Computed values

* Sc2Te2Se in R-3m: r²SCAN+rVV10 shear modulus 22 GPa, Young's modulus 55 GPa
* low-temperature monoclinic BiPO4: r²SCAN shear modulus 49 GPa, Young's modulus 128 GPa